[MS-PBEl] PdPt4 (C2/m): DOS within ~0.2 eV of E_F = 1.821 states/eV per atom
[HSEsol] MoPt (Pmma), +1.5% biaxial strain in the (001) plane: DOS within ~0.2 eV of E_F = 0.481 states/eV per atom, mean Fermi velocity ⟨v_F⟩ = 4.913 10⁵ m/s